Computed values

rhombohedral Lu2S3O12 (space group R-3c) / r²SCAN / m*_DOS (electrons): 0.57 m_e / Nc at 300 K: 1.1e+19 cm^-3 / ΔE to next CB: 0.37 eV / effective hole mass: 11 m_e / mdh*: 9.5 m_e / effective density of states at the valence band edge at 300 K: 7.3e+20 cm^-3
Ca3Au7Sn2Ge2 (space group Imm2) / r²SCAN / mean Ca Bader volume: 13.8 Å3 / mean Au Bader volume: 24.3 Å3 / mean Sn Bader volume: 22.6 Å3 / mean Ge Bader volume: 19.5 Å3
tetragonal CoNdSi3 (space group I4mm) / r²SCAN / Im ε_inter at ħω = 3 eV: 17 / Im ε_inter at ħω = 5 eV: 13
orthorhombic Zn5Au4Ca2 (space group Fmmm) / r²SCAN / rigidity modulus: 29.1 GPa / Young's modulus: 78.2 GPa / ν: 0.35 / crystallographic density Dx: 9.34 g/cc / incompressibility K: 82.2 GPa / universal elastic anisotropy index: 0.20
NiTiO3 (space group R3c) / r2SCAN+U / effective mass of electrons in the (001) plane: 2.6 m_e / electron effective mass along c: 9.7 m_e
orthorhombic ZnPtBa (space group Pnma) / r²SCAN / density of states at the Fermi energy including spin-orbit interaction: 0.33 per eV per atom
Ti2Co2Ga (space group P4/mbm) / r²SCAN / Fermi-level density of states: 0.88 per eV per atom
orthorhombic MgP8N14 (space group Cmcm) / r²SCAN / r²SCAN energy gap without spin-orbit interaction: 4.42 eV
tetragonal V2PaLaO8 (space group I-4) / r²SCAN / electron effective mass m*: 4.20 m_e
cubic BiAg3O4 (space group P-43n) / r²SCAN / highest O NQR frequency: 0.734 MHz
trigonal Zn2Pd3Hf (space group P-3m1) / r²SCAN / density of states at the Fermi energy including spin-orbit interaction: 0.45 per eV per atom
tetragonal In3ZnMg12 (space group P4/mmm) / r²SCAN / Drude plasma energy ħΩ_p: 7.06 eV / root-mean-square Fermi velocity: 10.5 ×10⁵ m/s / resistivity–mean free path product (ρλ): 10.8 ×10⁻¹⁶ Ω m² / minimum plasma energy ħω_p: 6.49 eV / plasma frequency along the direction where it is highest: 7.33 eV / figure of merit ρλ along the optimal transport axis: 10.1 ×10⁻¹⁶ Ω m²